According to HSE06, Ge on P's site in zinc-blende GaP (F-43m) (in its lowest form at each charge) (remark: not checked against measurements) has a relaxation volume (charge 0) of 6.8 Å³, a slope of the formation energy with tensile biaxial strain in the (001) plane (charge 0) of -43 meV/%, a slope of the formation energy with tensile strain under uniaxial stress along [110] (charge 0, minimum over orientations) of -40 meV/% and a slope of the formation energy with tensile strain under uniaxial stress along [110] (charge 0, maximum over orientations) of -1 meV/%.
According to DD-r2SCAN, Mg_Si in Si (ground-state structure at each charge state q) has a relaxation volume (charge -1, Fermi level at the valence band top) of 11.1 Å³, a relaxation volume (charge -1, Fermi level at the conduction band bottom) of 13.9 Å³, a slope of the formation energy with tensile biaxial strain in the (001) plane (charge -1, Fermi level at the valence band top) of -87 meV/%, a slope of the formation energy with tensile strain under uniaxial stress along [110] (charge -1, Fermi level at the valence band top, minimum over orientations) of -65 meV/% and a slope of the formation energy with tensile strain under uniaxial stress along [110] (charge -1, Fermi level at the valence band top, maximum over orientations) of -16 meV/%.
According to r2SCAN, B on C's site next to B on C's site in C (Fd-3m) (in its lowest form at each charge) has a relaxation volume (charge -1, Fermi level at the valence band top) of 3.8 Å³, a relaxation volume (charge -1, Fermi level at the conduction band bottom) of 3.0 Å³, a slope of the formation energy with tensile biaxial strain in the (001) plane (charge -1, Fermi level at the valence band top) of -193 meV/%, a slope of the formation energy with tensile strain under uniaxial stress along [110] (charge -1, Fermi level at the valence band top, minimum over orientations) of -116 meV/% and a slope of the formation energy with tensile strain under uniaxial stress along [110] (charge -1, Fermi level at the valence band top, maximum over orientations) of -75 meV/%.
At the r2SCAN level, Ge_Si in B20 CoSi (P2₁3, #198) (remark: a doubtful electronic state; not checked against measurements) shows a relaxation volume of 2.8 Å³, a slope of the formation energy with tensile biaxial strain in the (001) plane of -53 meV/% and a slope of the formation energy with tensile strain under uniaxial stress along [100] of -19 meV/%.
According to PBEsol, Ge_Ta in bcc Ta (remark: this method missed its lab check) has a relaxation volume of -2.7 Å³, a slope of the formation energy with tensile biaxial strain in the (110) plane of 33 meV/% and a slope of the formation energy with tensile strain under uniaxial stress along [100] of 9 meV/%.
At the r2SCAN level, Y_Mo in Mo (remark: the same calculation in PBEsol missed its lab check) shows a relaxation volume of 7.7 Å³, a slope of the formation energy with tensile biaxial strain in the (110) plane of -145 meV/% and a slope of the formation energy with tensile strain under uniaxial stress along [100] of -66 meV/%.
According to r2SCAN, carbon displaced off-center from the aluminum lattice site in Al₃Ir (P6₃/mmc, #194) (Wyckoff position 2b (Al)) (remark: the lattice has imaginary phonons in one or more functionals; a host atom left its site as it relaxed; may depend on the cell's size) has a relaxation volume (192-site supercell) of 0.8 Å³, a distance from the defect atom to the nearest Al atom of 1.93 Å, a displacement of the C defect atom from the center of its site of 1.16 Å and a Bader charge of the C defect atom of -2.25 e.
At the HSE06 level, Rh on Al's site in alpha-Al2O3 (R-3c) (in its lowest form at each charge) (remark: not checked against measurements) shows a relaxation volume (charge -1, Fermi level at the valence band top) of 9.4 Å³ and a relaxation volume (charge -1, Fermi level at the conduction band bottom) of 1.2 Å³.
According to r2SCAN, P_Cu in Cu (remark: the same calculation in PBEsol missed its lab check) has a relaxation volume of 1.3 Å³, a slope of the formation energy with tensile biaxial strain in the (111) plane of -17 meV/% and a slope of the formation energy with tensile strain under uniaxial stress along [100] of -2 meV/%.
According to HSE06, an O_N-Ga_Al pair in AlN (ground-state structure at each charge state q) (remark: not checked against measurements) has a relaxation volume (charge +1, Fermi level at the valence band top) of 1.3 Å³, a relaxation volume (charge +1, Fermi level at the conduction band bottom) of 8.3 Å³, a slope of the formation energy with tensile biaxial strain in the (001) plane (charge +1, Fermi level at the valence band top) of 79 meV/%, a slope of the formation energy with tensile strain under uniaxial stress along [100] (charge +1, Fermi level at the valence band top, minimum over orientations) of 26 meV/% and a slope of the formation energy with tensile strain under uniaxial stress along [100] (charge +1, Fermi level at the valence band top, maximum over orientations) of 31 meV/%.
According to r2SCAN, N_O in α-quartz SiO₂ (P3₂21, #154) (ground-state structure at each charge state q) (remark: not checked against measurements) has a relaxation volume (charge +1, Fermi level at the valence band top) of 3.5 Å³ and a relaxation volume (charge +1, Fermi level at the conduction band bottom) of 18.4 Å³.
At the r2SCAN (VASP) level, In_Ag at the (111) intrinsic stacking fault in Ag (Fm3̄m, #225) shows a relaxation volume (far from the fault) of 4.2 Å³.